Calculated properties

HSE06 run on InGa2P3 (Pmn21), neutral In-on-Ga antisite (site 2 of 2), 24-atom cell, from the pure elements (remark: doubtful: it includes the strain energy of another functional's geometry) finished: formation energy E_f = 0.51 eV
HSE06 run on CaLaN4 (C2), neutral N vacancy (site 1 of 2), 24-atom cell, from the pure elements (remark: doubtful: it includes the strain energy of another functional's geometry) finished: formation energy E_f = -0.52 eV
HSE06 run on rhombohedral CdAl2SnO6 (R3), neutral Al-site vacancy (site 1 of 2), 40-atom supercell, referenced to the pure elements (remark: doubtful: it includes the strain energy of another functional's geometry) finished: formation energy E_f = 12.47 eV
r²SCAN run on TiPdIn (P63/mmc), neutral In-on-Ti antisite, 36-atom cell, from the pure elements (remark: doubtful) finished: formation energy E_f = 0.82 eV
r²SCAN run on monoclinic Ba2UCu2S5 (C2/m), neutral S-site vacancy (site 3 of 3), 30-atom supercell, referenced to the pure elements (remark: doubtful: it includes the strain energy of another functional's geometry) finished: formation energy E_f = 4.33 eV
HSE06 run on tetragonal WFeIr6 (P4/mmm), neutral Ir-site vacancy (site 1 of 2), 32-atom supercell, referenced to the pure elements (remark: doubtful: it includes the strain energy of another functional's geometry) finished: formation energy E_f = 3.33 eV
r2SCAN+rVV10 run on Ge3Sb2SeTe5 (Cm), neutral Ge vacancy (site 1 of 3), 33-atom cell, from the pure elements finished: formation energy E_f = 0.22 eV
r2SCAN+rVV10 run on tetragonal RuCoNi2Al4 (P4/mmm), neutral Al-site vacancy, 32-atom supercell, referenced to the pure elements (remark: doubtful: it includes the strain energy of another functional's geometry) finished: formation energy E_f = 3.48 eV
r²SCAN run on trigonal Y3SeS2 (P-3m1), neutral Y-site vacancy (next to 6 S), 24-atom supercell, referenced to the pure elements (remark: doubtful) finished: formation energy E_f = 1.08 eV
r²SCAN run on tetragonal BaIrPtGa2 (P4/nmm), neutral Ga on the Ir site, 30-atom supercell, referenced to the pure elements finished: formation energy E_f = 0.70 eV
optB86b-vdW run on Ir3Rh (P4/mmm), neutral Ir vacancy (next to 8 Ir and 4 Rh), 32-atom cell, Ir-rich (remark: doubtful: it includes the strain energy of another functional's geometry) finished: formation energy E_f = 1.71 eV
r2SCAN+D3(BJ)-ATM+SOC run on MgZn2SSe2 (I-4m2), neutral S vacancy, 54-atom cell, from the pure elements (remark: doubtful: it includes the strain energy of another functional's geometry) finished: formation energy E_f = 4.49 eV
PET-OMat-S (machine-learned potential) run on Ge3Si7C2 (Cm), neutral Ge vacancy (next to 4 Si), 36-atom cell, from the pure elements finished: formation energy E_f = 2.00 eV
r²SCAN run on famatinite-type In0.25Ga0.75N, neutral F interstitial, 32-atom supercell, referenced to the pure elements finished: formation energy E_f = 0.86 eV
PBEsol run on tetragonal In2AlPAs2 (I-4m2), neutral In-site vacancy, 30-atom supercell, referenced to the pure elements finished: formation energy E_f = 3.78 eV
rVV10 run on monoclinic ordered VPtS0.5Se3.5 (Pm), neutral Se-site vacancy (site 1 of 7), 24-atom supercell, referenced to the pure elements finished: formation energy E_f = 1.13 eV
rev-vdW-DF2 run on rhombohedral HfZr3NbN5 (R3m), neutral B interstitial, 30-atom supercell, referenced to the pure elements (remark: doubtful: it includes the strain energy of another functional's geometry) finished: formation energy E_f = 3.99 eV
PBEsol run on monoclinic HgGa2S2Se2 (C2), neutral Li interstitial, 35-atom supercell, referenced to the pure elements finished: formation energy E_f = -0.88 eV
r2SCAN-L run on tetragonal HfZr2Pd (P4/mmm), neutral Pd on the Zr site, 32-atom supercell, referenced to the pure elements (remark: doubtful: it includes the strain energy of another functional's geometry) finished: formation energy E_f = -0.30 eV
PBEsol run on cubic MoNi7 (Fm-3m), neutral Mo-site vacancy, 32-atom cell, Ni-rich growth conditions finished: formation energy E_f = 0.95 eV
r²SCAN run on hexagonal Sr3IrN3 (P63/m), neutral Sr-site vacancy, 28-atom supercell, referenced to the pure elements finished: formation energy E_f = 2.47 eV
PET-OMAD-S+D3(BJ) (machine-learned potential) run on triclinic CdHgZnS3 (P1), neutral S-site vacancy (site 2 of 4), 24-atom supercell, referenced to the pure elements finished: formation energy E_f = 1.72 eV
PBEsol run on rhombohedral TlAsTe2 (R3m), neutral Te-site vacancy (site 2 of 2), 28-atom supercell, referenced to the pure elements finished: formation energy E_f = 1.78 eV
r²SCAN run on orthorhombic CoNi3Si8 (Fmmm), neutral Ni-site vacancy (site 1 of 2), 24-atom supercell, referenced to the pure elements finished: formation energy E_f = 2.91 eV